DFT results

## YAuSi [Immm]
DFT-r2SCAN results
electrons per atom (filled shells, Y 4d): 2.1
band centre from the Fermi level (filled shells, Y 4d): -2.84 eV
electrons per atom (filled shells, Au 5d): 9.5
band centre from the Fermi level (filled shells, Au 5d): -5.62 eV
electrons per atom (filled shells, Si 3p): 3.2
band centre from the Fermi level (filled shells, Si 3p): -3.43 eV

## Pd6PtCu2 intermetallic [P42/mnm]
DFT-r2SCAN results
electrons per atom (filled shells, Pd 4d): 9.3
band centre from the Fermi level (filled shells, Pd 4d): -2.64 eV
electrons per atom (filled shells, Pt 5d): 9.0
band centre from the Fermi level (filled shells, Pt 5d): -3.03 eV
electrons per atom (filled shells, Cu 3d): 9.8
band centre from the Fermi level (filled shells, Cu 3d): -2.02 eV

## C12H8CoN10 [C2/m]
r2SCAN+rVV10 results
electrons per atom (filled shells, H 1s): 0.6
band centre from the valence band top (filled shells, H 1s): -7.34 eV

## SrLa2SnN4 (strontium lanthanum tin nitride) [Cmcm]
DFT-r2SCAN results
electrons per atom (filled shells, La 5d): 1.5
band centre from the valence band top (filled shells, La 5d): -2.07 eV
electrons per atom (filled shells, La 4f): 0.2
band centre from the valence band top (filled shells, La 4f): -1.24 eV
electrons per atom (filled shells, Sn 5s): 1.0
band centre from the valence band top (filled shells, Sn 5s): -8.34 eV

## Mo2SrGe2C [P4/mmm]
DFT-r2SCAN results
electrons per atom (filled shells, Mo 4d): 5.3
band centre from the Fermi level (filled shells, Mo 4d): -2.89 eV
electrons per atom (filled shells, Ge 4s): 1.4
band centre from the Fermi level (filled shells, Ge 4s): -9.20 eV
electrons per atom (filled shells, Ge 4p): 3.0
band centre from the Fermi level (filled shells, Ge 4p): -3.15 eV

## Ti7As2S2 [Imm2]
DFT-r2SCAN results
electrons per atom (filled shells, Ti 3d): 3.1
band centre from the Fermi level (filled shells, Ti 3d): -1.77 eV
electrons per atom (filled shells, As 4s): 1.5
band centre from the Fermi level (filled shells, As 4s): -11.85 eV
electrons per atom (filled shells, As 4p): 3.9
band centre from the Fermi level (filled shells, As 4p): -3.91 eV

## LaBeGe2 (lanthanum beryllium germanide) [Cmcm]
DFT-r2SCAN results
electrons per atom (filled shells, La 5d): 2.1
band centre from the Fermi level (filled shells, La 5d): -3.13 eV
electrons per atom (filled shells, La 4f): 0.2
band centre from the Fermi level (filled shells, La 4f): -1.72 eV
electrons per atom (filled shells, Ge 4s): 1.2
band centre from the Fermi level (filled shells, Ge 4s): -8.91 eV

## Y2CuAl intermetallic [Amm2]
DFT-r2SCAN results
electrons per atom (filled shells, Y 4d): 2.0
band centre from the Fermi level (filled shells, Y 4d): -1.52 eV
electrons per atom (filled shells, Cu 3d): 9.7
band centre from the Fermi level (filled shells, Cu 3d): -3.09 eV
electrons per atom (filled shells, Al 3p): 2.6
band centre from the Fermi level (filled shells, Al 3p): -1.78 eV

## MnAl12 [Im-3]
DFT-r2SCAN results
electrons per atom (filled shells, Mn 3d): 6.1
band centre from the Fermi level (filled shells, Mn 3d): -2.07 eV
electrons per atom (filled shells, Al 3p): 2.1
band centre from the Fermi level (filled shells, Al 3p): -4.17 eV

## Li2Tl2GeTe4 [Fmm2]
r2SCAN+rVV10 results
electrons per atom (filled shells, Tl 6s): 1.9
band centre from the valence band top (filled shells, Tl 6s): -4.83 eV
electrons per atom (filled shells, Tl 6p): 1.1
electrons per atom (filled shells, Ge 4s): 1.4
band centre from the valence band top (filled shells, Ge 4s): -9.13 eV
electrons per atom (filled shells, Ge 4p): 2.5

## Mg3Pd2Al9 intermetallic [Immm]
DFT-r2SCAN results
electrons per atom (filled shells, Pd 4d): 9.3
band centre from the Fermi level (filled shells, Pd 4d): -4.28 eV
electrons per atom (filled shells, Al 3p): 2.5
band centre from the Fermi level (filled shells, Al 3p): -3.64 eV

## Ti5Pd4Cu intermetallic [Pmmm]
DFT-r2SCAN results
electrons per atom (filled shells, Ti 3d): 2.9
band centre from the Fermi level (filled shells, Ti 3d): -1.73 eV
electrons per atom (filled shells, Pd 4d): 9.2
band centre from the Fermi level (filled shells, Pd 4d): -3.87 eV
electrons per atom (filled shells, Cu 3d): 9.6
band centre from the Fermi level (filled shells, Cu 3d): -3.37 eV

## Cs2BeBr4 (cesium beryllium bromide) [Pnma]
r2SCAN+rVV10 results
electrons per atom (filled shells, Cs 5p): 6.0
band centre from the valence band top (filled shells, Cs 5p): -6.46 eV
electrons per atom (filled shells, Br 4p): 5.5
band centre from the valence band top (filled shells, Br 4p): -1.06 eV

## Rh2AgSn2 intermetallic [P4/mbm]
DFT-r2SCAN results
electrons per atom (filled shells, Rh 4d): 8.5
band centre from the Fermi level (filled shells, Rh 4d): -2.82 eV
electrons per atom (filled shells, Ag 4d): 9.8
band centre from the Fermi level (filled shells, Ag 4d): -4.88 eV
electrons per atom (filled shells, Sn 5s): 1.3
band centre from the Fermi level (filled shells, Sn 5s): -8.57 eV

## TiNi9Sb2 (titanium nickel antimonide) [P4/mmm]
DFT-r2SCAN results
electrons per atom (filled shells, Ti 3d): 2.9
band centre from the Fermi level (filled shells, Ti 3d): -2.91 eV
electrons per atom (filled shells, Ni 3d): 8.9
band centre from the Fermi level (filled shells, Ni 3d): -2.17 eV
electrons per atom (filled shells, Sb 5s): 1.6
band centre from the Fermi level (filled shells, Sb 5s): -11.16 eV

## KBaSiO4H [P21]
DFT-r2SCAN results
electrons per atom (filled shells, Si 3p): 0.9
band centre from the valence band top (filled shells, Si 3p): -3.30 eV
electrons per atom (filled shells, O 2p): 5.2
band centre from the valence band top (filled shells, O 2p): -2.00 eV